Calculated properties

formula; system; functional; remark; result
(010)-oriented monoclinic HfO2 between two (001)-oriented TiN electrodes; "O vacancy (4.3 Å into the monoclinic HfO2(010) from the electrode's outer plane; nearest its centre are Hf at 2.1 Å, Hf at 2.1 Å and O at 2.4 Å) in a stack"; PBEsol on r²SCAN geometries; "atoms' shifts narrowly missed their lab check; one small model of the interface; the stack has a lower, rebuilt form; includes a wider rearrangement of the stack"; "defect-induced Hf 4f XPS binding energy shift in the initial-state approximation for the one atom of the lower-valued of 2 types located 2.1 Å from the center of the defect 0.05 eV; initial-state ΔBE(Hf 4f) due to the defect (single atom, higher ΔBE of 2 site types 2.1 Å from defect center) 0.11 eV; defect-induced initial-state O 1s CLS of a single atom at 2.4 Å from the centre of the defect 0.14 eV; defect-induced initial-state Hf 4f CLS of a single atom at 2.7 Å from the centre of the defect -0.10 eV; average initial-state O 1s BE shift due to the defect for 2 atoms 2.8 Å from its center 0.08 eV; defect-induced initial-state O 1s CLS of a single atom at 2.9 Å from the centre of the defect -0.15 eV"
orthorhombic Hf0.5Zr0.5O2(100) on amorphous SiO2; "interstitial H (charge -1; 3.4 Å into the orthorhombic Hf0.5Zr0.5O2 from the interface; nearest its centre are H at 0.0 Å, Zr at 2.0 Å and Hf at 2.0 Å) in a stack"; PBEsol on HSE06 geometries; "atoms' shifts narrowly missed their lab check; one small model of the interface; the alloy is an ordered stand-in"; "defect-induced initial-state Hf 4f CLS of a single atom at 2.5 Å from the centre of the defect -0.17 eV; defect-induced initial-state O 1s CLS of a single atom at 2.5 Å from the centre of the defect -0.12 eV; defect-induced initial-state O 1s CLS of a single atom at 2.7 Å from the centre of the defect -0.18 eV; defect-induced initial-state Hf 4f CLS of a single atom at 2.8 Å from the centre of the defect 0.01 eV; defect-induced initial-state O 1s CLS of a single atom at 3.1 Å from the centre of the defect -0.14 eV; defect-induced initial-state Zr 3d CLS of a single atom at 3.2 Å from the centre of the defect -0.17 eV"